First-principles data

## 3R-AgNiO2 [R-3m], -2.4% uniaxial strain along [11-20]
PET-OMat-S (machine-learned potential) results
energy relative to the unstrained cell: 1.612 meV/atom
uniaxial stress, positive in tension: -1.776 GPa

## CoNiSnSi [P4mm], -1% biaxial strain in the (001) plane
LDA results
volume: 13.2 Å³/atom